1. orthorhombic C2GeSi3 (space group Imm2, orthorhombic), (100) facet, 4.7 Å thick film: DFT-PBEsol work function φ 5.20 eV
2. tetragonal CsKNa2Se2 (space group P-4m2, tetragonal): hybrid DFT (HSE06) (remark: doubtful: it includes the strain energy of another functional's geometry) ΔE_mix vs. F-43m KNaSe and F-43m CsNaSe 9.147 meV per atom
3. hexagonal NbS4W (space group P-6m2, hexagonal), Fe on the Nb site, sublattice concentration 1/4: DFT-PBE (remark: doubtful) N(E) within ~0.4 eV of E_F 0.146 states/eV per atom
4. CoSn2 (space group I4/mcm), (101) surface, 10.2 Å film: DFT-PBEsol surface energy γ 0.94 J/m^2